DFT results

* BN (space group F-43m), C on B's site next to Mg on B's site, charge -1, spin 1/2, about C1 symmetry, nucleus: B with 4 N at 1.50 to 1.58 Å, 2.36 Å from the atom with the most spin: HSE06 (remark: this charge is never the stable one; in a test radical the isotropic part was over 25% off the all-electron value) a$_{iso}$(¹¹B) 26.6 MHz, ¹¹B anisotropic hyperfine constant b (A∥ = a + 2b) 2.08 MHz